Computed values

| crystal | symmetry | system | method | remark | ionisation energy [eV] |
|---|---|---|---|---|---|
| ordered In<sub>0.5</sub>Al<sub>0.5</sub>N(110) slab | I-42d | d<sub>slab</sub> = 10.1 Å | GGA-PBE | - | 5.29 |
| HfSTe | - | sheet, under +2.4% of biaxial strain in its plane | PW91 | doubtful | 4.77 |
| GeSe<sub>2</sub>(110) slab | I-42d | d<sub>slab</sub> = 6.4 Å | GGA-PBE | - | 5.86 |
| ordered WSe<sub>1.5</sub>S<sub>0.5</sub> | Cm | nanosheet, layer count 2 | HSE06@PBE | doubtful | 4.86 |